DFT results

| Formula | Symmetry | Case | Functional | Remark | ω_max(Γ) [cm^-1] |
|---|---|---|---|---|---|
| Mg₄ZnSe₅ | R3m | - | SevenNet-l3i5 (machine-learned potential) | without LO-TO splitting | 309 |
| Ca2NiPt3 | R-3m | - | HSE06 | without LO-TO splitting | 244 |
| ScAgGaSn | Pmmm | - | vdW-DF2 | without LO-TO splitting | 187 |
| Co3Si | P63/mmc | - | HSE06 | without LO-TO splitting | 368 |
| In₅NP₂As₂ | R3m | biaxially strained by -1.6% in the (0001) plane | PBEsol | without LO-TO splitting | 501 |
| SnHgS₂ | P3m1 | +1% [11-20] uniaxial strain | HSE06 | without LO-TO splitting | 356 |
| BaPbO3 | C2/m | - | r²SCAN | without LO-TO splitting | 549 |
| Co4PtAl5 | P4/mmm | +2.25% shear strain between [110] and [001] | PBEsol | without LO-TO splitting | 412 |
| BaAl₂C₂ | P-3m1 | - | PET-OMAD-S (machine-learned potential) | without LO-TO splitting | 514 |
| MgBe₂Zn₂Se₅ | R3m | - | PBEsol | without LO-TO splitting | 542 |
| Zr₃S₄Te₂ | P-3m1 | - | rVV10 | without LO-TO splitting | 305 |
| In₃GaAlP₅ | Cm | pressure: 2 GPa | r²SCAN | without LO-TO splitting | 439 |